Simulation summary

- double perovskite Sr2AlNbO6, absolute temperature 300 K: DFT-r2SCAN ω at 50% κ_ph accumulation 139 cm^-1, ω at 90% κ_ph accumulation 377 cm^-1
- Ca3Lu4O9 (space group R3), absolute temperature 600 K: DFT-r2SCAN ω at 50% κ_ph accumulation 52 cm^-1, ω at 90% κ_ph accumulation 104 cm^-1
- Pb3O4 (space group Pbam), absolute temperature 300 K: DFT-r2SCAN ω at 50% κ_ph accumulation 46 cm^-1, ω at 90% κ_ph accumulation 224 cm^-1
- BaCa4Cu2N4 (space group P4/ncc), absolute temperature 600 K: DFT-r2SCAN ω at 50% κ_ph accumulation 51 cm^-1, ω at 90% κ_ph accumulation 166 cm^-1